Crystal & Symmetry & System & Method & Remark & Result \\
\hline
Ni₂PtAl₃ & P3m1 & - & mBEEF & - & ΔH_f -0.43 eV atom⁻¹ \\
lithium trisilicate & Pbcm & +0.8% uniaxial deformation along [100] & DFT (r2SCAN) & doubtful & direction-averaged hole mass m_h (harmonic mean) 4.534 mₑ \\